At the DFT (r2SCAN) level, the (001) surface of Sc<sub>4</sub>O<sub>5</sub> [I4/m, no. 87] shows a work function φ of 1.73 eV.

At the r²SCAN+rVV10 level, ZrPS<sub>4</sub>Cl [P-1, no. 2] shows a net magnetic moment μ of 0.00 Bohr magnetons per atom.